r2SCAN meta-GGA run on NaNdO2(001) surface (space group No. 141), O-terminated, with NaNd beneath finished: out-of-plane displacement of outer oxygen atoms (positive away from the slab centre) = -0.24 Å
r2SCAN+rVV10 run on BaLaAgSe3(130) surface (space group No. 63), Ag-terminated, with BaSe beneath finished: out-of-plane displacement of outer silver atoms (positive away from the slab centre) = -0.39 Å
r2SCAN meta-GGA run on CeMg2Ni9(0001) surface (space group No. 166), terminated by half a plane of Ni, with Mg beneath finished: out-of-plane displacement of outer nickel atoms (positive away from the slab centre) = -0.07 Å
r2SCAN+rVV10 run on La2Al2I(10-10) surface (space group No. 194), terminated by half a plane of La, with Al2I beneath finished: out-of-plane displacement of outer lanthanum atoms (positive away from the slab centre) = -0.17 Å
r2SCAN meta-GGA run on BaMg2Si2(001) surface (space group No. 139), terminated by half a plane of Ba, with Si beneath finished: out-of-plane displacement of outer barium atoms (positive away from the slab centre) = 0.02 Å
r2SCAN meta-GGA run on MoGe2(100) surface (space group No. 62), Ge-terminated, with Ge and 2 Mo beneath finished: out-of-plane displacement of outer germanium atoms (positive away from the slab centre) = -0.14 Å
r2SCAN meta-GGA run on Ca2Ir5B4(010) surface (space group No. 69), terminated by half a plane of Ca2Ir, with 2 B beneath finished: out-of-plane displacement of outer calcium atoms (positive away from the slab centre) = -0.11 Å, out-of-plane displacement of outer iridium atoms (positive away from the slab centre) = -0.05 Å
r2SCAN meta-GGA run on Ni3Sn (space group Pmmn), (001) surface, ending in Sn over Ni finished: out-of-plane displacement of outer tin atoms (positive away from the slab centre) = 0.05 Å